According to rev-vdW-DF2, CH3C(CH2)OH on Ru(10-11) has a shortest interfacial C–Ru bond, adsorbate C to surface Ru of 2.14 Å, a shortest interfacial H–Ru bond, adsorbate H to surface Ru of 1.97 Å, a shortest interfacial O–Ru bond, adsorbate O to surface Ru of 2.25 Å, an internal C-H bond length of the adsorbate of 1.15 Å, a r_max(C–C), adsorbate-internal bonds of 1.50 Å and an internal C-O bond length of the adsorbate of 1.45 Å.